| crystal | space group | system | functional | remark | result |
|---|---|---|---|---|---|
| BaH₂At | Cm, No. 8 | neutral At self-interstitial (Atᵢ), calculated in a cell of 32 atoms | BEEF-vdW | doubtful: the cell, or its vacuum, may be too small for this result | total spin magnetic moment of the cell 0.333 μB; maximum local spin moment 0.112 μB |
| ordered Cd₀.₂₅Zn₀.₇₅O | Pmn2₁, No. 31 | substitutional Ag impurity at the Cd site (AgCd), 1 out of 4 | DFT-LDA | - | total spin magnetic moment of the cell 0.918 μB; maximum local spin moment 0.248 μB |
| CoGeTe | Pbca | neutral Co vacancy, 24-atom cell | DFT-LDA | doubtful | total spin magnetic moment of the cell 0.005 μB; maximum local spin moment 0.001 μB |
| Ag2BiInS4 | Pmn21 | Sn substituting for In, 1 in 4 | r2SCAN+rVV10 | - | total spin magnetic moment of the cell 0.917 μB; maximum local spin moment 0.120 μB |
| Zn₆SSe₂Te₃ | P3m1, No. 156 | neutral Zn monovacancy (VZn) (site 1 of 6), calculated in a cell of 36 atoms | DFT (PBEsol) | doubtful | total spin magnetic moment of the cell 0.251 μB; maximum local spin moment 0.031 μB |
| ordered Sr₀.₇₅Ca₀.₂₅Se | Pm3̄m, No. 221 | substitutional Ag impurity at the Sr site (AgSr), 1 out of 12 | DFT (PBEsol) | - | total spin magnetic moment of the cell 1 μB; maximum local spin moment 0.172 μB |
| Fe2O3 | R-3c | F substituting for O, 16.7% F | DFT (PBEsol) | doubtful: the cells may be in different spin or electronic states, so their differences needn't come from the stated change | total spin magnetic moment of the cell 10.98 μB |
| BaMgAsH | P4/nmm, No. 129 | neutral As monovacancy (VAs), calculated in a cell of 32 atoms | DFT (r2SCAN) | - | total spin magnetic moment of the cell 1.001 μB; maximum local spin moment 0.022 μB |
| Li₃TaSSe₃ | R3m, No. 160 | substitutional As impurity at the Se site (AsSe), 1 out of 12 | r2SCAN+D3(BJ) | - | total spin magnetic moment of the cell 1 μB; maximum local spin moment 0.373 μB |
| Ba₂ZrTiN₄ | P4mm, No. 99 | substitutional O impurity at the N site (ON) (next to 1 Zr), 1 out of 16 | PBEsol+U | doubtful | total spin magnetic moment of the cell 0.333 μB; maximum local spin moment 0.034 μB |
| gallium(II) sulfide (GaS) | R3̄m, No. 166 | substitutional vanadium impurity at the Ga site, 1 out of 14 | mBEEF | - | total spin magnetic moment of the cell 2 μB; maximum local spin moment 2.037 μB |
| LiFeO₃ | P1, No. 1 | substitutional Co impurity at the Fe site (CoFe) (site 2 of 2), 1 out of 6 | r2SCAN+rVV10 | not the ground state | total spin magnetic moment of the cell 17 μB; maximum local spin moment 2.331 μB |